Simulation summary

Crystal; Space group; Theory; Remark; Magnetic moment per atom [μ_B/atom]
Y2Mg2Zn; I4/mmm; DFT (r2SCAN); -; 0.00
AgPd5Se; P4/mmm; r2SCAN+rVV10; -; 0.00
PbTeTh; P4/nmm; r2SCAN+rVV10; -; 0.00
LiAgGa2; Fm-3m; DFT (r2SCAN); -; 0.00
lithium metagermanate; Cmc2_1; DFT (r2SCAN); -; 0.00
Ta2Te3; C2/m; rev-vdW-DF2; -; 0.00
N3Nd2Tc; Immm; r2SCAN+rVV10; 4f moments left out; 0.00
LaO6SrTi2; I-42m; DFT (r2SCAN); the magnetic order is undecided; 0.03
AsNbZr; I4/mmm; r2SCAN+rVV10; -; 0.00
Heusler Co2FeIn; Fm-3m; DFT (r2SCAN); -; 1.38
GeNa2S4Zn; C2; DFT-PBEsol; -; 0.00
BaBi2Li2Sr; P-3m1; r2SCAN+rVV10; -; 0.00